First-principles data

Crystal	System	Method	Remark	Zn 2p XPS binding energy shift vs. the mean over Zn atoms in the defect-free film [eV]
amorphous InGaZnO4 of low density (5.53 g/cm³)	Zn atom (neighbours O at 1.90, 1.99, 2.01 and 2.06 Å; nearest metal Ga at 2.73 Å; 2.07 Å from the defect) at an O vacancy (charge +2; the missing O was bonded to 1 In and 3 Zn; nearest metals Zn at 2.1 Å, In at 2.2 Å, Zn at 2.7 Å, Zn at 2.8 Å and Ga at 3.3 Å)	LAK ΔSCF on r2SCAN geometries	not checked against measurements; a learned potential made the glass; without the cell's charged background, about 0.2 eV higher per unit of positive charge	0.57